{"formula": "bare cubic TaN(100), distorted", "case": "S atom (bonded to H and C, and to Ta of the surface) of intact adsorbed MeSH, coverage 0.65 per nm²", "xc": "PBEsol ΔSCF on r2SCAN+rVV10 geometries", "remark": "not checked against measurements; the thin slab distorts; the surface is metastable, as it has a lower form; the slab is probably too thin, so it may be 0.4 eV off", "core-level S 2p3/2 binding-energy shift (relative to S bonded to H and C in gaseous MeSH, after adding the adsorbate-free surface's work function) [eV]": -1.68}
{"formula": "W(110) surface with a 1/2 ML (2×1) oxygen overlayer in threefold sites", "case": "S atom (in C2H5S; bonded to C, and to 3 W of the surface) of reacted EtSH (split into C2H5S (on W) and H (on W)), coverage 0.88 per nm²", "xc": "RPBE ΔSCF on r2SCAN+rVV10 geometries", "remark": "not checked against measurements; other products may be lower", "core-level S 2p3/2 binding-energy shift (relative to S bonded to H and C in gaseous EtSH, after adding the adsorbate-free surface's work function) [eV]": -1.73}
{"formula": "a-HfO2 with OH coverage of 6.7 nm⁻²", "case": "S atom (bonded to O of the surface) of adsorbed atomic S, coverage 0.84 per nm²", "xc": "r2SCAN ΔSCF on r2SCAN+rVV10 geometries", "remark": "not checked against measurements; one small patch, and a learned potential made the glass; a bond of the surface opens", "S 2p3/2 core-level shift with respect to S bound to 2 H atoms in gaseous H2S [eV]": -2.95, "initial-state term of ΔE_B(S 2p3/2) relative to S attached to 2 H in H2S gas [eV]": -0.34, "S 2p3/2 BE shift due to final-state effects, referenced to S with 2 bonded H neighbors in H2S vapor [eV]": -2.61}
{"formula": "hydroxylated anatase TiO2(001) at a terminal OH coverage of 4.7 nm⁻²", "case": "S atom (in SH; bonded to H, and to Ti of the surface; accepting an H bond from O) of the adsorbed product of the step OH* + H2S → SH* + H2O, coverage 0.78 per nm²", "xc": "r2SCAN ΔSCF on r2SCAN+rVV10 geometries", "remark": "not checked against measurements; the real surface's full reconstruction is left out; the product may have lower forms", "S 2p3/2 core-level shift with respect to S bound to 2 H atoms in gaseous H2S [eV]": -2.77, "initial-state term of ΔE_B(S 2p3/2) relative to S attached to 2 H in H2S gas [eV]": -0.12, "S 2p3/2 BE shift due to final-state effects, referenced to S with 2 bonded H neighbors in H2S vapor [eV]": -2.65}
{"formula": "bare Ta(110)", "case": "S atom (bonded to 4 Ta of the surface) of reacted H2S (split into S (on Ta) and 2 × H (on Ta)), coverage 0.81 per nm²", "xc": "PBEsol ΔSCF on r2SCAN+rVV10 geometries", "remark": "not checked against measurements; other products may be lower", "XPS chemical shift of S 2p3/2 vs. S bonded to 2 H in H2S(g) (adsorbate-free surface work function added) [eV]": -3.69}
{"formula": "bare InP(110)", "case": "S atom (in SH; bonded to H, and to In of the surface) of the adsorbed product of the step H2S → SH* + H* (H2S dissociates at a bond to H), coverage 0.68 per nm²", "xc": "HSE06 ΔSCF on r2SCAN+rVV10 geometries", "remark": "not checked against measurements; the product may have lower forms", "S 2p3/2 core-level shift with respect to S bound to 2 H atoms in gaseous H2S [eV]": -4.15}
{"formula": "bare Mo(110) slab", "case": "S atom (bonded to 4 Mo of the surface) of reacted SO2 (split into 2 × O (on Mo) and S (on Mo)), coverage 0.89 per nm²", "xc": "r2SCAN ΔSCF on r2SCAN+rVV10 geometries", "remark": "not checked against measurements; other products may be lower", "XPS chemical shift of S 2p3/2 vs. S bonded to 2 O in SO2(g) (adsorbate-free surface work function added) [eV]": -8.61, "S 2p3/2 binding-energy shift excluding final-state relaxation, with the pre-adsorption surface work function added (reference: S bonded to 2 O in gas-phase SO2) [eV]": -3.82, "final-state (FS) term of the S 2p3/2 CLS (ref. S bound to 2 O in SO2 gas, adsorbate-free surface WF added) [eV]": -4.79}
{"formula": "α-cristobalite SiO2(101) with 2.4 OSiMe3 and 2.4 OH per nm²", "case": "S atom (in F3S; bonded to 3 F, and to C of the surface) of reacted SF4 (split into CH3F3S (with CH3 from the slab, with no bond to the surface) and F (on Si)), coverage 0.61 per nm²", "xc": "r2SCAN ΔSCF on r2SCAN+rVV10 geometries", "remark": "not checked against measurements; one of several forms of this termination; other products may be lower", "S 2p3/2 core-level shift with respect to S bound to 4 F atoms in gaseous SF4 [eV]": -4.06, "initial-state term of ΔE_B(S 2p3/2) relative to S attached to 4 F in SF4 gas [eV]": -2.73, "S 2p3/2 BE shift due to final-state effects, referenced to S with 4 bonded F neighbors in SF4 vapor [eV]": -1.33}